DFT results

SrHfO3 (Cmcm) / MACE-MPA-0 (machine-learned potential) / E − E(P4/mbm): -8.60 meV atom⁻¹